Computed values

low-density non-crystalline InGaZnO₄ (mass density 5.53 g/cm³), O atom (bonded to 3 In and 1 Zn; to 2 In and 1 Zn without the defect; 3.90 Å from the defect) at an O vacancy holding one H (charge -1; as H on metal; the missing O was bonded to 1 In, 1 Ga and 1 Zn; nearest metals Zn at 1.8 Å, In at 2.4 Å, Ga at 2.8 Å, In at 2.9 Å and Zn at 3.0 Å)
functional: HSE06 on r²SCAN geometries
remark: such values missed their lab check; a learned potential made the glass; metals trap two of the electrons, and in HSE06 such forms are almost never as stable as charge +1; includes a lasting rearrangement of the glass
¹⁷O C_Q: -3.66 MHz

amorphous InGaZnO_x (In/Ga/Zn molar ratio 2/1/1), O atom (bonded to 3 In and 1 Zn; 3.85 Å from the defect) at an O vacancy holding one H (charge -1; as H on metal; the missing O was bonded to 2 In and 1 Ga; nearest metals Ga at 1.5 Å, In at 1.7 Å, In at 2.3 Å, Ga at 3.8 Å and In at 3.9 Å)
functional: HSE06 on r²SCAN geometries
remark: such values missed their lab check; a learned potential made the glass; metals trap two of the electrons, and in HSE06 such forms are almost never as stable as charge +1
¹⁷O C_Q: -1.90 MHz